First-principles data

According to r²SCAN+rVV10, Pt3NiTi4Ge4 (P-43m) has a formation energy of -0.90 eV/atom.